Computed values

AuBaLaS$_{2}$Se (Cmcm, No. 63), Se vacancy; r2SCAN+rVV10 with HSE06 band edges (remark: further charges may be stable); (0/2+) level relative to the valence band maximum 0.52 eV; (0/2+) level's depth below the conduction band minimum 1.91 eV; (2-/0) level relative to the valence band maximum 2.09 eV; (2-/0) level's depth below the conduction band minimum 0.34 eV
In2O3, O migration by the vacancy mechanism, bixbyite, charge +2; CCSD(T) embedded in RPA+ (remark: not checked against measurements); E$_{m}$ (second-shortest jump, 2.83 Å) 1.22 eV
(01$\bar{1}$2)-oriented F$_{2}$HLi surface (R$\bar{3}$m, No. 166), top layer F, then LiH; r2SCAN; energy of filled surface states above the top of the valence band 0.13 eV; tensile surface stress τ averaged over in-plane directions 0.1 N/m
BrNZr (R$\bar{3}$m, No. 166), S dopant on a N site, in the growth that favours it most; r2SCAN+rVV10 with HSE06 band edges; defect formation enthalpy with the Fermi energy at midgap 1.15 eV
C5H6AgNO3 (P21/c); HSE06; calculated monolayer energy gap 4.57 eV
marcasite-type RuSb2 (Pnnm), As on Sb's site, in the growth that favours it most; r2SCAN with HSE06 band edges; defect formation enthalpy with the Fermi energy at midgap 0.27 eV
(010)-oriented clinopyroxene GeMgO$_{3}$ surface, top layer 2 O, then Mg, from the bulk band edges; HSE06; E$_{vac}$ − E$_{CBM}$ 3.32 eV
4H-CSi (P6$_{3}$mc, No. 186), B–Ga complex (B$_\text{Si}$–Ga$_\text{Si}$); HSE06; E$_{b}$ for (B$_\text{Si}$-Ga$_\text{Si}$)$^{0}$ formed from B$_\text{Si}^{0}$ + Ga$_\text{Si}^{0}$ (positive means attraction) 0.47 eV; E$_{b}$ for (B$_\text{Si}$-Ga$_\text{Si}$)$^{1-}$ formed from B$_\text{Si}^{0}$ + Ga$_\text{Si}^{1-}$ (positive means attraction) 0.24 eV; E$_{b}$ for (B$_\text{Si}$-Ga$_\text{Si}$)$^{2-}$ formed from B$_\text{Si}^{1-}$ + Ga$_\text{Si}^{1-}$ (positive means attraction) -0.45 eV